Simulation summary

[HSE06 (relaxed in HSE06) + transition-state theory with r2SCAN prefactors] oxygen vacancy in amorphous In–Ga–Zn–O (In:Ga:Zn = 10:1:1), S1 (177-atom structural model) (remark: a learned potential made the glass; not checked against measurements; the highest saddle's energy is only estimated; a lower path may be missing): activation energy of the defect's diffusivity (charge +2, 100 to 400 °C) = 1.80 eV, log10 of the diffusivity's Arrhenius prefactor in cm²/s (charge +2, 100 to 400 °C) = 0.0